r2SCAN meta-GGA predicts that Rb2PbSnF6 (P4/mmm, tetragonal) (on the lattice of Cs2PbSnF6) has an effective mass of electrons of 0.46 mₑ.
DFT-LDA predicts that Ga2AlBN4 (Pm) (-2% biaxial strain in the (001) plane) has a mean atomic volume of 9.2 Å3/atom.
DFT (PBE) predicts that a nanosheet of ScAsSe2Te (on the lattice of ScSbSe2Te) (remark: doubtful) has an electron affinity of 4.66 eV.
WC gives Ca2Hg3Sn (R-3m, rhombohedral) (remark: doubtful: the k-mesh, or the interpolation on it, may be too coarse) a density of electronic states g(E) within roughly 0.2 eV on either side of the Fermi level of 0.483 states/eV per atom.
r2SCAN+D3(BJ) gives In6Ga2Te3Se5 (Pm, monoclinic) (-1% biaxial strain in the (001) plane) an E_strained − E_unstrained of 1.688 meV/atom and an average in-plane stress (σxx + σyy)/2 (tensile > 0) of -0.850 GPa.
PET-OMat-S (machine-learned potential) gives Rb2PbCuBr6 (Fm-3m, cubic) (remark: without LO-TO splitting) a highest optical phonon frequency at Γ of 160 cm-1.
DFT-LDA predicts that CaHfO2F2 (R3m, rhombohedral) (-0.8% uniaxial strain along [11-20]) has a c of 18.09 angstrom, a density ρ of 6.895 g/cc, a mean nearest-neighbour distance of 2.120 angstrom, a shortest O–neighbor distance in the first coordination shell of 1.950 angstrom, a first-shell O bond distance (max.) of 2.659 angstrom and a mean transverse normal strain of 0.276 %.
MEAM (force field) predicts that MnFeCo2 (P4mm, tetragonal) (+0.5% uniaxial strain along [100]) has a mean atomic volume of 11.5 Å3/atom.